* MgTlAlTe4 in I-4: HSE06 average volume per atom 34.5 Å3/atom